Simulation summary

formula	symmetry	case	theory	remark	transition level above valence band (0/-1) [eV]	pressure coefficient of the transition level's height above the valence band (0/-1) [meV/GPa]	pressure coefficient of the transition level's depth below the conduction band (0/-1) [meV/GPa]
monoclinic HfO2	P21/c	Ti on Hf's site, in its lowest form at each charge	HSEsol	not checked against measurements	3.88	32	-21